DFT results

Ga<sub>3</sub>In<sub>2</sub>AlAs<sub>6</sub> (space group Cm)
functional: GGA-PBE
cell volume per atom: 26 Å³/atom

Heusler Co<sub>2</sub>MnSb (space group Fm-3m)
functional: GGA-PBE
net magnetization: 1.5 μ_B/atom

ScGe<sub>2</sub>SbSe<sub>5</sub> (space group P3m1)
functional: rev-vdW-DF2
crystal density: 5.404 g/cm3
mean nearest-neighbour (NN) spacing: 2.743 Å
a: 3.961 Å
c lattice constant: 15.99 Å
Se-site bond distance averaged over the first neighbor shell: 2.826 Å

hawleyite (CdS)
functional: PBE+D3
computed direct gap E<sub>g</sub>,dir: 1.113 eV
lab value: band gap 2.42 eV (sphalerite, 298 K)

AlGaN2 (space group P3m1)
functional: PBE+D3(BJ)
crystal density: 3.425 g/cm3
mean nearest-neighbour (NN) spacing: 1.824 Å
a: 3.160 Å
c lattice constant: 20.98 Å
mean bond length between the Ga site and its 3 nearest neighbours: 1.824 Å

WMo2ReS8 (space group Pmm2)
functional: optB88-vdW
cell volume per atom: 18 Å³/atom

HgCdMg<sub>4</sub>As<sub>4</sub> (space group Pm)
functional: vdW-DF-cx
cell volume per atom: 22 Å³/atom

NaHgVO4 (space group Cmcm)
functional: r²SCAN
net magnetization: 0.0 μ_B/atom

hexagonal GeSb<sub>4</sub>Te<sub>7</sub>
functional: GGA-PBEsol
remark: doubtful: it includes the strain energy of another functional's geometry
ΔE<sub>f</sub>: -0.1 eV per atom
lab value: formation enthalpy -0.11687 eV/atom (layered tetradymite-like, 298 K, silver-saturated, extrapolated from 455-505 K, EMF of galvanic cells)

InScN<sub>2</sub> (space group P4/mmm)
functional: GGA-PBEsol
orientationally averaged effective hole mass (harmonic average): 0.506 m₀
G<sub>H</sub>: 121.1 GPa
E<sub>Hill</sub>: 300.9 GPa
C<sub>11</sub>: 383.5 GPa
C<sub>12</sub>: 82.29 GPa

HgZnTe2 (space group P-4m2), -2.25% uniaxial strain along [110]
functional: PET-OMat-S+D3(BJ) (machine-learned potential)
strain-induced change in total energy: 1.216 meV per atom
axial stress under uniaxial loading (tensile positive): -0.555 GPa

MoSe<sub>2</sub>, nanosheet, under an in-plane biaxial strain of +2%
functional: GGA-PBEsol
valence band maximum below the vacuum level: 5.5 eV

In<sub>2</sub>NP (space group P-6m2)
functional: GGA-PBEsol
remark: doubtful
mean density of states in a window of roughly ±0.2 eV centred on E<sub>F</sub>: 0.202 states/eV per atom

PdNi (space group P4/nmm)
functional: GGA-PBEsol
cell volume per atom: 13 Å³/atom

WMoSe4 (space group P-3m1), +1.5% biaxial strain in the (0001) plane
functional: PBE+D3(BJ)
out-of-plane strain normal to (0001): -0.574 %

Fe<sub>2</sub>Mn (space group Cmmm)
functional: DFT-LDA
net magnetization: 1.6 μ_B/atom

HfZrBa<sub>2</sub>O<sub>6</sub> (space group P4/mmm)
functional: GGA-PBE
remark: doubtful
orientationally averaged effective hole mass (harmonic average): 1.221 m₀

TaMn<sub>3</sub>Na<sub>2</sub>O<sub>8</sub> (space group R-3m)
functional: GGA-PBEsol
remark: not the ground state
net magnetization: 0.9 μ_B/atom

Ga<sub>6</sub>TeSe<sub>2</sub>S<sub>3</sub>, nanosheet, ε = +1.6% along the shortest lattice translation, zero transverse strain
functional: HSE06@PBE
computed direct gap E<sub>g</sub>,dir: 2.617 eV

VTa2N3 (space group P-6m2)
functional: SevenNet-0 (machine-learned potential)
K<sub>0</sub>: 327 GPa

TiSnS<sub>4</sub> (space group P-3m1)
functional: AM05
remark: doubtful: the gap is so narrow that the bands may be inverted
orientationally averaged effective hole mass (harmonic average): 0.650 m₀

Sn<sub>3</sub>Si<sub>4</sub>Ge<sub>7</sub> (space group R3m), 43% unlike-species pairs, R3m ordering
functional: GGA-PBEsol
configurational energy relative to the ordered R3m structure containing 29% unlike pairs: -0.046 meV per atom

Sr<sub>3</sub>BPO<sub>3</sub> (space group P6<sub>3</sub>/mmc)
functional: optB86b-vdW
remark: doubtful: it includes the strain energy of another functional's geometry
ΔE<sub>f</sub>: -2.5 eV per atom

FeTiO3 (space group R-3), on the lattice of FeNiO3
functional: GGA-PBE
computed VBM–CBM gap: 0.0 eV